We ran GGA-PBEsol on the band of the Si-O stretch of O bonded to two Si (mixed with the O-Si stretch of SiH3 bonded to O; one mode per cell) at the reacting site after the step O-H* + SiH3(NiPr2) → O-SiH3* + HNiPr2 on a-SiO$_2$ with 4.1 surface OH sites per nm² (1.5 nm² cell) (remark: one small patch, and a learned potential made the glass; the product may have lower forms) and found that its mean length of the stretching bonds is 1.619 Å.